DFT results

Q: What does optB88-vdW//rev-vdW-DF2 give for N$_{2}$H$_{4}$/Ir(111) with 1.2 EtCp nm⁻² preadsorbed (1.61 nm² cell) (remark: the same calculation in rev-vdW-DF2 missed its lab check on clean surfaces; the clean surface's cell may differ in width)?
A: The adsorption energy difference from the bare surface (positive if weaker) is 0.26 eV.

Task: estimate the r2SCAN+rVV10//rev-vdW-DF2 result for Ru(dmpd)2 adsorbed on Ru(0001) precovered with 7.5 NH per nm² (1.59 nm² cell, dmpd: 2,4-dimethylpentadienyl) (remark: the same calculation in rev-vdW-DF2 missed its lab check on clean surfaces; the layer has a lower arrangement that the search missed; it binds differently on the clean surface).
Answer: adsorption energy difference from the bare surface (positive if weaker) 1.41 eV

Q: What does RPBE//rev-vdW-DF2 give for H2O adsorbed on Mo(110) precovered with 2.3 (EtCp) per nm² (1.75 nm² cell) (remark: the same calculation in rev-vdW-DF2 missed its lab check on clean surfaces; the clean surface's cell may differ in width)?
A: The adsorption energy difference from the bare surface (positive if weaker) is 0.68 eV.